PBEsol run on β-Si3N4(0001) with 6.0 NH2 and 6.0 NH per nm², band of the torsion of CH3 bonded to N (mixed with the rock of CH3 bonded to N; the higher in wavenumber of 2 such; 2 modes per cell) at the reacting site after the step N-H* + HfCp(NMe2)3 → N-Hf(C5H5)(NMe2)2* + HNMe2, 1.5 nm² cell (remark: not checked against measurements; the product may have lower forms; less sure, as it couples to atoms that were held) finished: IR band intensity per simulation cell (electric field along the surface normal) = 8.3 km/mol
PBEsol run on Q³ α-cristobalite SiO2(101) surface (4.9 SiOH nm⁻²), band of the rock of CH3 bonded to N (mixed with the C-C stretch of CH bonded to two C and Hf; the 2nd highest in wavenumber of 3 such; 3 modes per cell) at the reacting site after the step O-H* + HfCp(NMe2)3 → O-Hf(C5H5)(NMe2)2* + HNMe2, computational cell 1.6 nm² in area (remark: not checked against measurements; the product may have lower forms) finished: IR band intensity per simulation cell (electric field along the surface normal) = 87 km/mol
r2SCAN+rVV10 run on otherwise clean Si(001)-2×1, band of the bend of SiH bonded to Ge and two Si (the lower in wavenumber of 2 such; one mode per cell) at the reacting site before the step H* + Cl* → HCl(g) (at the two atoms of one dimer (Si-H and Ge-Cl)), 2.4 nm² cell (remark: not checked against measurements; this method's intensities are noisy on Si and Ge, and weak ones by twofold or more) finished: IR band intensity per simulation cell (electric field along the surface normal) = 0.1 km/mol
PBEsol run on hydroxylated m-HfO2(-111) surface (OH coverage: 2.3 nm⁻² terminal, 2.3 nm⁻² bridging), band of the symmetric Si-C stretch of CH3 bonded to Si (one mode per cell) at the reacting site after the step O-H* + SiMe3Cl → O-SiMe3* + HCl, computational cell 1.3 nm² in area (remark: not checked against measurements; the product may have lower forms) finished: IR band intensity per simulation cell (electric field along the surface normal) = 0.7 km/mol
PBEsol run on hydroxylated m-ZrO2(-111) with 2.3 terminal OH, 2.3 bridging OH and 2.3 adsorbed H2O per nm², band of the bend of OH bonded to two Zr (the lower in wavenumber of 2 such; 3 modes per cell), computational cell 1.3 nm² in area (remark: not checked against measurements) finished: IR band intensity per simulation cell (electric field along the surface normal) = 110 km/mol